[r2SCAN] SrCoSb2S5 in P-1: calculated band gap = 1.10 eV
[r2SCAN] monoclinic Ru2Sr4TeO12 in C2/m: energy of formation = -2.11 eV/atom
[r2SCAN] monoclinic Ir7Ni3 in C2/m: energy of formation = 0.06 eV/atom
[PBEsol+DMFT at 600 K with J = 0.2 eV and a fixed double counting, paramagnetic] cubic Fe3Nb3C in Fd-3m, j: 0.2, double counting: fixed, bands: pbesol, kelvin: 600: paramagnet's gap by DMFT = 0.0 eV, mass enhancement by DMFT = 1.34, electronic heat capacity coefficient γ by DMFT, per formula unit = 21.1 mJ/(mol K²), paramagnet's largest lasting local moment along one axis by DMFT = 0.26 μB, largest instantaneous local moment along one axis by DMFT = 1.64 μB
[derived from the RPA on the spins' coupling (on r2SCAN+U's orbitals)] orthorhombic H3OFeAs2F13 in Pnma: lead of the best antiparallel order over parallel spins by the RPA = 15 meV per magnetic atom
[r2SCAN+rVV10] Mn3CoP3 in Pm: energy of formation = -0.58 eV/atom
[r2SCAN with the coupling to phonons] monoclinic Pd5Ge in C2/m: Sommerfeld coefficient γ in r2SCAN = 8.92 mJ/(mol K²)
[r2SCAN+rVV10] monoclinic gallium(II) bromide in C2/m: volume = 31.2 Å³/atom
[r2SCAN] Sc3Hf4N8 in C2/m: energy of formation = -1.96 eV/atom
[HSE06] tetragonal Ag4TeO5 in I4/m: calculated least direct gap = 1.01 eV
[r2SCAN+rVV10] orthorhombic HfAl2Se5 in Cmcm: volume = 27.4 Å³/atom
[r2SCAN] hexagonal Ga2Mn2C in P63/mmc: energy of formation = -0.10 eV/atom
[r2SCAN+U] rhombohedral AlCuLa2O6 in R-3: calculated band gap = 1.20 eV
[r2SCAN] cubic Fe3Mo2Si in P4332: net moment = 1.28 μB/atom
[r2SCAN] Sc2Ti2O7 in C2/m, (13-1) surface: surface energy = 1.16 J/m2
[r2SCAN] Sr2NiN2 in I4/mmm: calculated band gap = 1.21 eV